DFT results

At the GGA-PBE level, Cs₂Cu₅Au₁₂ (#166) shows a D_calc of 13.02 g/cm3, a ΔE vs. competing phases of 96 meV atom⁻¹, a cohesion energy of 2.96 eV/atom and a density of states at the Fermi level of 0.25 per eV per atom.

According to r²SCAN+rVV10, Rh₃TlB₂ (#160) has a calculated band gap E_g of 0.00 eV.

At the r²SCAN level, GdNi₅ (#191) shows a maximum local magnetic moment of 7.09 Bohr magnetons, a magnetization of 0.76 T, a spin polarization ratio at the Fermi energy (absolute value) of 56 % and a magnetic energy difference ΔE = E_other − E_FM (lowest-energy other order) of -18 meV per magnetic atom. In the lab, it shows a saturation moment per atom of 1.02 μB (CaCu5 type, 1.4 K).

According to HSE, kermesite (antimony oxysulfide) has a calculated band gap E_g of 1.96 eV.